Calculated properties

With GGA-PBE, we obtain for a Cl atom occupying an O lattice site (next to 2 Zr) in orthorhombic ZrTiO4 [Pmc21, no. 26] (1 in every 16 substituted) (remark: doubtful: the moment doesn't fit the electron count, so bands are partly filled on this k-mesh) a net spin moment of the cell of 0.778 μB and a largest spin moment on one atom of 0.135 μB.
With HSE06, we obtain for the neutral Al vacancy (next to 1 P and 3 Sb) in rhombohedral Al2PSb [R3m, no. 160] (calculated in a cell of 28 atoms) (remark: doubtful) a net spin moment of the cell of 1 μB.
With GGA-PBEsol, we obtain for Ta substituting for Mo in Na2MoO4 [Fd-3m] (1 in 4) a net spin moment of the cell of 1 μB and a largest spin moment on one atom of 0.183 μB.
Calculations on Bi substituting for Sn in CdSnF6 [R-3] (under +3% of biaxial strain in the (0001) plane, 1 in 4) with PBE+D3(BJ) yield a net spin moment of the cell of 1 μB and a largest spin moment on one atom of 0.315 μB.
Calculations on a N atom occupying an O lattice site (next to 1 Mg and 3 Zn) in trigonal MgZnO2 [P3m1, no. 156] (2.78% N doping) with GGA-PBEsol yield a net spin moment of the cell of 1 μB and a largest spin moment on one atom of 0.440 μB.
Calculations on a Ga atom occupying a Ge lattice site in hexagonal Ge3Si3N8 [P-6, no. 174] (1 in every 6 substituted) with GGA-PBEsol (remark: doubtful) yield a net spin moment of the cell of 0.434 μB and a largest spin moment on one atom of 0.089 μB.
Calculations on a neutral Te-on-Sn antisite defect in rhombohedral SnSb2Te4 [R-3m, no. 166] (calculated in a cell of 28 atoms) with r2SCAN+rVV10 (remark: doubtful: the moment doesn't fit the electron count, so bands are partly filled on this k-mesh) yield a net spin moment of the cell of 1.559 μB and a largest spin moment on one atom of 0.364 μB.
Calculations on a Pb atom occupying an Al lattice site in tetragonal MnAl2Te4 [I-42m, no. 121] (1 in every 8 substituted) with GGA-PBEsol (remark: doubtful) yield a net spin moment of the cell of 0.029 μB and a largest spin moment on one atom of 4.115 μB.
With LDA, we obtain for a Cl atom occupying an O lattice site (site 2 of 2) in orthorhombic SnSiO4 [C2221, no. 20] (6.25% Cl doping) a net spin moment of the cell of 1 μB and a largest spin moment on one atom of 0.592 μB.
Calculations on a F atom occupying an O lattice site (4-fold site) in monoclinic Mn2V2O7 [C2/m, no. 12] (1 in every 21 substituted) with r²SCAN yield a net spin moment of the cell of 31 μB and a largest spin moment on one atom of 3.863 μB.
Calculations on a neutral Al vacancy (4-fold site) in sillimanite (Al2SiO5) [Pnma] (32-atom cell) with revPBE yield a net spin moment of the cell of 3 μB and a largest spin moment on one atom of 0.787 μB.
Calculations on a neutral Y-on-Ta antisite defect in M'-YTaO4 (calculated in a cell of 24 atoms) with GGA-PBE yield a net spin moment of the cell of 2 μB and a largest spin moment on one atom of 0.436 μB.
Calculations on a N atom occupying an O lattice site (site 3 of 5) in monoclinic Li2H2SeO5 [P21, no. 4] (10% N doping) with SCAN yield a net spin moment of the cell of 1 μB and a largest spin moment on one atom of 0.596 μB.
Calculations on a F atom occupying an O lattice site (site 6 of 6) in monoclinic Mg2Ga3AlO8 [Cm, no. 8] (6.25% F doping) with r2SCAN0 (remark: doubtful) yield a net spin moment of the cell of 0.000 μB and a largest spin moment on one atom of 0.000 μB.
Calculations on the neutral Li vacancy in orthorhombic LiTaO3 [Cmcm, no. 63] (calculated in a cell of 30 atoms) with r2SCAN+rVV10 yield a net spin moment of the cell of 1 μB and a largest spin moment on one atom of 0.187 μB.
Calculations on the neutral Sc vacancy in orthorhombic ScAlN2 [Pmn21, no. 31] (calculated in a cell of 32 atoms) with GGA-PBEsol yield a net spin moment of the cell of 2.953 μB and a largest spin moment on one atom of 0.480 μB.
With GGA-PBEsol, we obtain for the neutral Si vacancy (site 2 of 6) in trigonal Si6Ge5Sn [P3m1, no. 156] (calculated in a cell of 36 atoms) (remark: doubtful) a net spin moment of the cell of 0.210 μB and a largest spin moment on one atom of 0.072 μB.
Calculations on a Sb atom occupying a Cd lattice site (site 3 of 4) in rhombohedral Cd6SSe5 [R3, no. 146] (1 in every 12 substituted) with GGA-PBEsol (remark: doubtful: the moment doesn't fit the electron count, so bands are partly filled on this k-mesh) yield a net spin moment of the cell of 0.778 μB and a largest spin moment on one atom of 0.154 μB.
With LDA, we obtain for the neutral I vacancy in a sheet of MgI2 (calculated in a cell of 36 atoms) a net spin moment of the cell of 1 μB and a largest spin moment on one atom of 0.061 μB.
With r²SCAN, we obtain for the neutral P vacancy in tetragonal Al3PAs2 [I-4m2, no. 119] (calculated in a cell of 30 atoms) a net spin moment of the cell of 0.999 μB and a largest spin moment on one atom of 0.047 μB.
With WC, we obtain for As substituting for S in a sheet of GaS (under +1.2% of biaxial strain in its plane, 25% As) (remark: doubtful: the moment doesn't fit the electron count, so bands are partly filled on this k-mesh) a net spin moment of the cell of 0.638 μB and a largest spin moment on one atom of 0.107 μB.
Calculations on C substituting for N (next to 1 In, 4 Sc and 1 Y) in YSc2InN4 [I4/mmm] (1 in 16) with GGA-PBEsol (remark: doubtful) yield a net spin moment of the cell of 0.261 μB and a largest spin moment on one atom of 0.050 μB.
Calculations on the neutral In vacancy (site 1 of 3) in trigonal In3GaTeSe3 [P3m1, no. 156] (calculated in a cell of 32 atoms) with optB88-vdW (remark: doubtful) yield a net spin moment of the cell of 0.161 μB and a largest spin moment on one atom of 0.012 μB.
Calculations on a Cl atom occupying an O lattice site (site 5 of 5) in rhombohedral Ag2Nb4O11 [R3c, no. 161] (1 in every 22 substituted) with r²SCAN yield a net spin moment of the cell of 1.002 μB and a largest spin moment on one atom of 0.214 μB.
Calculations on a N atom occupying an O lattice site (site 4 of 4) in orthorhombic KLaTi2O6 [Pmm2, no. 25] (1 in every 24 substituted) with GGA-PBEsol yield a net spin moment of the cell of 1 μB and a largest spin moment on one atom of 0.525 μB.
Calculations on the neutral N vacancy (site 4 of 8) in monoclinic SnGe3Si2N8 [Pm, no. 6] (calculated in a cell of 28 atoms) with LDA (remark: doubtful) yield a net spin moment of the cell of 0.161 μB and a largest spin moment on one atom of 0.017 μB.
With LDA, we obtain for a Ga atom occupying a Sn lattice site in trigonal ZrSnS4 [P3m1, no. 156] (1 in every 4 substituted) (remark: doubtful) a net spin moment of the cell of 0.348 μB and a largest spin moment on one atom of 0.032 μB.
With LDA, we obtain for a C atom occupying a N lattice site (next to 1 Ga and 3 In) in trigonal InGaAlN3 [P3m1, no. 156] (1 in every 18 substituted) (remark: doubtful: the moment doesn't fit the electron count, so bands are partly filled on this k-mesh) a net spin moment of the cell of 0.750 μB and a largest spin moment on one atom of 0.354 μB.
With r2SCAN+D3(BJ), we obtain for the neutral Mg vacancy in trigonal MgCdSSe [P3m1, no. 156] (calculated in a cell of 36 atoms) a net spin moment of the cell of 2 μB and a largest spin moment on one atom of 0.253 μB.
With r²SCAN, we obtain for the neutral Cd vacancy (site 6 of 6) in monoclinic Cd6TeS3Se2 [Cm, no. 8] (calculated in a cell of 36 atoms) (remark: doubtful) a net spin moment of the cell of 0.496 μB and a largest spin moment on one atom of 0.104 μB.
With r²SCAN, we obtain for a N atom occupying an O lattice site (site 10 of 10) in monoclinic Ta3VO10 [Pm, no. 6] (10% N doping) a net spin moment of the cell of 1 μB and a largest spin moment on one atom of 0.700 μB.
Calculations on C substituting for N (site 2 of 4) in YAl3N4 [P3m1] (1 in 16) with GGA-PBEsol yield a net spin moment of the cell of 1 μB and a largest spin moment on one atom of 0.176 μB.